Computed values

When Pd3Ag (space group Cmmm) is calculated with PBEsol, the bulk modulus is 180 GPa.
We ran r2SCAN+D3(BJ) on PbSeS (space group P-4m2) (remark: doubtful: it relaxed to a cell whose proportions differ from the given one's by over 8%) and found that its bulk modulus is 31 GPa.